DFT results

Calculations on SrCaTi2O6 in Pmn21 with r2SCAN+rVV10 yield a dn_avg/dP of 2.59 10⁻³ per GPa, a maximum stress-optic coefficient of 15 per TPa, a maximum M_2 (longitudinal acoustic mode) of 4.19 10⁻¹⁵ s³/kg and a largest Brillouin scattering figure of merit n⁷p²/ρv of 318.2 10⁻⁹ m² s/kg.